{"compound": "CaN2Sn", "space_group": "R-3m, No. 166", "method": "r2SCAN meta-GGA", "ε_∞ (r2SCAN)": 6.68}
{"compound": "B3BiO3S3", "space_group": "R3, No. 146", "method": "HSE06+D3", "theoretical direct band gap [eV]": 2.48, "theoretical band gap with SOC [eV]": 1.52, "mass per unit volume [g cm⁻³]": 3.73, "energy relative to the most stable decomposition products [meV per atom]": 97}